Calculated properties

formula & system & functional & remark & Gibbs energy barrier at 80 °C (largest rise from the reactants or any minimum reached first) [kJ/mol] & log10 of the Eyring rate per bond in s⁻¹ (80 °C, 1 mol/L of etchant) \\
\hline
OH⁻-mediated Si–O bond scission in the SiO2 model cluster SiF3-OSiH3 in water & 4 additional explicit water molecules, 1 M etchant, associative mechanism & ωB97M-V/SMD//B3LYP-D4 & this method missed its lab check; the change with temperature is unreliable & 68.0 & 2.8 \\